Calculated properties

formula	system	functional	remark	result
OH/H-terminated Ge(100)-(2×1) (one of each per dimer, all OH on one side of the row)	etch step (*Ge)2(*GeH)Ge(OH) + HBr(g) → (*Ge)2GeBr(OH) + *GeH2 (HBr breaking the Ge-Ge dimer bond), at the Ge that starts bonded to O at 1.80, Ge at 2.44, Ge at 2.45 and Ge at 2.51 Å, whose 2.51 Å bond breaks, 1.28 nm² cell	r2SCAN+rVV10	this method missed its lab check on barriers; a higher saddle may lie on the way; a proton is already shared or passed in the adsorbed state	reaction barrier measured from the adsorbed initial state 1.61 eV
α-cristobalite SiO2(101) at a hydroxyl coverage of 4.9 nm⁻² (one OH per silanol Si)	reaction O-SiH3* + tBuOH → O-SiH2(OtBu)* + H2 (co-reactant's ligand exchange; following O-H* + SiH3(NiPr2) → O-SiH3* + HNiPr2; the grafted Si is bonded to one O of the surface), 1.63 nm² cell	transition-state theory on HSE06-D3(BJ)//r2SCAN+rVV10 with a CCSD(T) cluster correction	r2SCAN+rVV10 missed its lab check on barriers; a higher saddle may lie on the way	log_10 k(100 °C) for barrier crossing by the adsorbed reactant (k in s⁻¹) -12.1; log_10 k(200 °C) for barrier crossing by the adsorbed reactant (k in s⁻¹) -7.2; log_10 k(300 °C) for barrier crossing by the adsorbed reactant (k in s⁻¹) -4.1; log_10 k(400 °C) for barrier crossing by the adsorbed reactant (k in s⁻¹) -1.8
a-Ga-Zn-O (cation ratio Ga:Zn = 5:1)	O atom (neighbours Ga at 1.88 Å (which has 5 O), Ga at 1.91 Å (3 O), Ga at 1.99 Å (6 O); 3.51 Å from the defect) at an O vacancy holding one H (charge 0; as H on metal; the missing O was bonded to 3 Ga; nearest metals Ga at 2.0 Å, Ga at 2.0 Å, Ga at 2.1 Å, Ga at 3.2 Å and Ga at 3.4 Å)	LAK on r2SCAN geometries	a learned potential made the glass; it may ionize in a larger cell; this form is never the stable one in HSE06	atomic s spin population ρs in the PAW sphere 0.011 electrons; p-projected spin density integrated over the atomic PAW sphere 0.045 electrons
NH2/NH-terminated β-Si3N4(0001) (6.0 NH2 nm⁻², 6.0 NH nm⁻²)	band of the C-C stretch of CH3 bonded to C (mixed with the skeletal bend at C bonded to three C and Hf; one mode per cell) at the reacting site after the step N-H* + Hf(MeCp)2Me(OMe) → N-Hf(MeCp)2(OMe)* + CH4, 1.5 nm² cell	GGA-PBEsol	not checked against measurements; the product may have lower forms	infrared intensity per cell for polarization perpendicular to the surface 0.0 km/mol
Si vacancy near the interface of a HfO2/SiO2 stack on Si(001)	7.2 Å into the Si from interface 1, the upper (001) face of Si against SiO2, at a site bonded to 4 Si	r²SCAN	one site in one model; the defect moves or rebonds away from this site; the same calculation in HSE06 missed its lab check	(-1/-2) charge transition level above the Si VBM 0.72 eV
hydroxylated α-Al2O3(0001), with 15.3 bridging OH per nm²	one impact of a neutral 25 eV Ar atom, incident along the normal, on a line that passes 1.44 Å from H 0.8 Å above the top and 0.95 Å from O at the top, slab at 0 K	r2SCAN molecular dynamics	not checked against measurements; one trajectory, not a mean	final polar angle of the scattered Ar atom relative to the surface normal 5 °; total scattering angle of reflected Ar with respect to the incident beam direction 175 °
amorphous In-Ga oxide (In:Ga = 1:2)	O atom (bonded to 3 In and 1 Ga; to 2 In and 2 Ga without the defect; 3.55 Å from the defect) at an O vacancy (charge 0; the missing O was bonded to 3 Ga; nearest metals Ga at 1.6 Å, Ga at 2.0 Å, Ga at 2.1 Å, In at 3.3 Å and Ga at 3.4 Å)	HSE06 on r2SCAN geometries	such values missed their lab check; a learned potential made the glass; includes a lasting rearrangement of the glass	NQCC C_Q for ¹⁷O 2.66 MHz
monoclinic HfO2	Zr–vacancy defect pair (Zr(Hf)–V(O)), charge +1, spin 1/2, on the O site with 3 Hf at a mean 2.08 Å, about C1 symmetry, nucleus: Zr with 6 O at 2.03 to 2.24 Å, part of the defect and with the most spin	HSE	-	f-electron spin density integrated over the atomic PAW sphere 0.001 electrons
HCOOH* → CHOH* + O* on Rh(211) precovered with 5.6 Cl/nm²	1.07 nm² cell	rev-vdW-DF2	this method missed its lab check on clean surfaces' barriers; the barrier may be too high, as the path starts above the reactants' lowest state	activation energy (Ea) relative to the adsorbed reactant state 1.60 eV; reverse barrier referenced to the products adsorbed separately 0.86 eV; saddle-point energy with respect to the gaseous reactant 1.03 eV; ΔETS relative to the clean surface (gas-phase reference for both) 1.13 eV
rupture of the Si–N linkage of Si(NH2)3–NH2 (a molecular model of silicon nitride) on reaction with the F⁻ ion in water	4 further explicit waters, etchant at 1 mol/L, associative path	LC-ωPBE-D3(BJ)/SMD//B3LYP-D4	this method missed its lab check	G(TS3, Si-N breaking) − ΣG(isolated reactants) at 25 °C 53.9 kJ/mol; Gibbs energy ΔG of the post-reactive complex relative to the reactants at infinite separation (25 °C) -13.5 kJ/mol
the reaction TaCl5* → TaCl4* + Cl* on Al-terminated Al3Ta(110) precovered with 7.2 Cl per nm²	1.4 nm² cell	optB88-vdW//rev-vdW-DF2	the same calculation in rev-vdW-DF2 missed its lab check on clean surfaces' barriers; the surface itself rearranges; the layer rearranges into a lower form than its reference; the barrier may be far too high, as the path may not begin at the reactant's lowest pose; counts from the reactant's rearranged layer; may include a further rebuilding of the surface; DFT didn't follow the whole path	activation energy (Ea) relative to the adsorbed reactant state 1.27 eV
amorphous oxide with a metal composition of In:Ga:Zn = 3:2:1	Ga atom (bonded to 4 O; 3.49 Å from the defect) at an O vacancy (charge 0; the missing O was bonded to 1 In, 2 Ga and 1 Zn; nearest metals Ga at 1.8 Å, In at 1.8 Å, Zn at 2.5 Å, Ga at 2.5 Å and Ga at 3.5 Å)	r²SCAN	not checked against measurements; a learned potential made the glass; with the core hole its sign may differ	Ga 1s binding energy shift in the initial-state approximation, relative to the Ga mean in the pristine film 0.33 eV; initial-state Ga 1s core-level binding energy shift relative to the same atom in the defect-free structure 0.20 eV
Si(100)-(2×1), with one H on each dimer atom	Mo atom (bonded to O and 4 Cl) of intact adsorbed MoOCl4, coverage 0.85 per nm²	HSE06 ΔSCF on r2SCAN+rVV10 geometries	its lab check passed, but had no case like this; partly dissociated, with a bond stretched by over 18%; its calibration, in a metal, may not carry over; at best metastable, as a reacted form is lower; a bond of the surface opens; less sure, as electrons probably drifted into a level that the hole pulls down; about the mean of a spin-split line; functionals disagree widely; less sure for a transition metal in a compound	BE(Mo 3d5/2) relative to E_vac of the surface prior to adsorption (single-line experimental calibration) 235.79 eV
the gas-phase dissociation TeH(OtBu) → TeH + OtBu	-	ωB97M-V//ωB97X-D3(BJ)	not checked against measurements	BDE(0 K) 2.03 eV
the reaction Co(tmeda)Cl2* → Co(tmeda)Cl* + Cl* on Si-terminated CoSi2(111) precovered with 2.7 N(CH3)2 per nm²	1.49 nm² cell, tmeda: tetramethylethylenediamine	RPBE//rev-vdW-DF2	a bond is so stretched that an adsorbate may be little more than its pieces; includes a transfer of charge that depends on the cell, and is probably overstated; only an estimate, as no saddle converged; the reactant is unbound in this method, so this means little	activation energy (Ea) relative to the adsorbed reactant state 0.07 eV
a 5-atom Mn cluster on bare wurtzite ZnO(10-10)	lowest form found, unreacted with the surface	rev-vdW-DF2	the same calculation in r2SCAN+rVV10 missed its lab check; the flat form isn't level	Eb = (E_slab + n E_atom − E_cluster/slab)/n 2.52 eV